## bare CoSi2(111), ending in a Si-Co-Si trilayer, ordered monolayer of the thiol C12H26S (R-SH → RS* + ½ H2, R = dodecyl), coverage 4.1 molecules nm⁻², 2 per surface cell
rev-vdW-DF2 results
number of gauche dihedrals in the tail chains: 0 per cell
mean number of surface anchoring bonds: 2 per molecule
average S(molecule)–Si(surface) bond distance: 2.21 Å
average S(molecule)–Co(surface) bond distance: 2.34 Å

## 4H-SiC(0001), with one OH on each top Si atom, ordered monolayer of the aminosilane C15H36N2Si (O-H* + R-SiMe2(NMe2) → O-SiMe2R* + HNMe2, R = 11-aminoundecyl), coverage 2.44 molecules nm⁻², 1 per surface cell
rev-vdW-DF2 results
remark: on the hexagonally stacked one of this polytype's two terraces
number of gauche dihedrals in the tail chains: 0 per cell
mean number of surface anchoring bonds: 1 per molecule
adsorbate–substrate bond distance r(Si–O): 1.68 Å

## bare rutile TiO<sub>2</sub>(110), ordered monolayer of the phosphonic acid C11H23O3P (R-PO(OH)2 → RPO3H* + H*, R = undec-10-enyl, H* on a surface anion), coverage 5.23 molecules nm⁻², 2 per surface cell
rev-vdW-DF2 results
remark: sensitive to the slab's thickness; not every molecule is bonded to the surface; protons moved, so the layer isn't quite the equation's product
number of gauche dihedrals in the tail chains: 0 per cell
mean number of surface anchoring bonds: 1 per molecule
average O(molecule)–Ti(surface) bond distance: 2.08 Å

## clean monoclinic ZrO<sub>2</sub>(001), ordered monolayer of the sulfonic acid C12H26O3S (R-SO3H → RSO3* + H*, R = dodecyl, H* on a surface anion), coverage 2.48 molecules nm⁻², 2 per surface cell
rev-vdW-DF2 results
remark: includes a rearrangement of the surface
number of gauche dihedrals in the tail chains: 0 per cell
mean number of surface anchoring bonds: 2 per molecule
average O(molecule)–Zr(surface) bond distance: 2.24 Å